Computed values

Task: estimate the HSE result for Tl₃S₂ [P2₁/m].
Answer: theoretical band gap 1.19 eV

In the lab, GeO2 (P42/mnm) shows a band gap of 4.68 eV (rutile).
Q: What does DD-r²SCANH with spin-orbit coupling give for rutile germanium(IV) oxide [P4₂/mnm]?
A: The theoretical band gap is 5.08 eV.

Task: estimate the GW (G0W0 from r²SCAN) result for RbSr₂Nb₃O₁₀ [P4/mmm].
Answer: theoretical band gap 3.39 eV

Q: What does r²SCAN+U give for barium pentatitanate [P2₁/c]?
A: The theoretical band gap is 3.27 eV.

Task: estimate the HSE result for Tl2MnSnTe4 [I-42m].
Answer: theoretical band gap 1.08 eV

Measurements on CaIr2 (Fd-3m) find a band gap of 0 eV (C15, a metal, no gap).
Task: estimate the r²SCAN result for C15 CaIr₂ [Fd-3m].
Answer: theoretical band gap 0.00 eV

Task: estimate the HSE result for Y₂RhGa₃ [Cm].
Answer: theoretical band gap 0.00 eV

Q: What does r²SCAN give for TiTa₂B₂ [P4/mbm]?
A: The theoretical band gap is 0.00 eV.

Task: estimate the r²SCAN result for GeMoO₄ [I4₁md].
Answer: theoretical band gap 0.00 eV

Task: estimate the HSE result for Bi₂FeGaO₆ [P1].
Answer: theoretical band gap 3.25 eV

Q: What does r²SCAN+U give for orthorhombic lanthanum iron oxide [Pnma]?
A: The theoretical band gap is 2.69 eV.

Task: estimate the r²SCAN result for Sr₂Ag₃Ga₅ [Ibam].
Answer: theoretical band gap 0.00 eV

Q: What does HSE give for MgSc₂O₄ [Fd-3m]?
A: The theoretical band gap is 5.73 eV.

Q: What does r²SCANh give for BaO₃ [P-42₁m]?
A: The theoretical band gap is 3.87 eV.

Task: estimate the HSE result for Ba₃(BO₃)P [P6₃/mmc].
Answer: theoretical band gap 2.27 eV

Task: estimate the r²SCAN result for NbVSnC [P-3m1].
Answer: theoretical band gap 0.00 eV